First-principles data

- monoclinic HfO2 (P21/c, no. 14), selenium replacing oxygen, charge +1, spin 1/2, on the O site with 3 Hf at a mean 2.08 Å, about C1 symmetry, nucleus: Se with 2 O at 2.44 to 2.55 Å and 4 Hf at 2.49 to 2.91 Å, part of the defect and with the most spin: DD-PBE0 on HSE06 geometries (remark: this charge is never the stable one) net spin on the atom (in its Voronoi cell) 0.535 electrons